First-principles data

At the r2SCAN level, Ti3SnO7 (space group P21/m) shows a ΔH_f of -2.94 eV atom⁻¹.

According to r2SCAN, ZrTi3N4 (space group Cmmm) has a ΔH_f of -1.89 eV atom⁻¹.

According to r2SCAN, Ba(ClO3)2·H2O (space group C2/c) has a ΔH_f of -0.92 eV atom⁻¹. As measured, it has a formation enthalpy of -1066.5 kJ/mol for Ba(ClO3)2(H2O), or -0.92113 eV/atom (298 K).

At the r²SCAN+rVV10 level, Hf2ZrS6 (space group C2/m) shows a ΔH_f of -1.79 eV atom⁻¹.

At the r²SCAN+rVV10 level, Au2TeS (space group Cm) shows a ΔH_f of -0.06 eV atom⁻¹.

According to r2SCAN, Ba3ScRhO6 (space group R-3c) has a ΔH_f of -2.77 eV atom⁻¹.

According to r2SCAN, SnMoO4 (space group I41md) has a ΔH_f of -1.92 eV atom⁻¹.

At the r²SCAN+U level, Ni2PdO4 (space group Cmmm) shows a ΔH_f of -0.95 eV atom⁻¹.

At the r²SCAN+rVV10 level, InGaCl4 (space group Pnma) shows a ΔH_f of -1.31 eV atom⁻¹.

According to r²SCAN+U, BaVF6 (space group P-1) has a ΔH_f of -3.56 eV atom⁻¹.

At the r2SCAN level, YbPtSb (space group F-43m) shows a ΔH_f of -1.14 eV atom⁻¹.

At the r2SCAN level, SmZrF7 (space group P21) shows a ΔH_f of -4.22 eV atom⁻¹.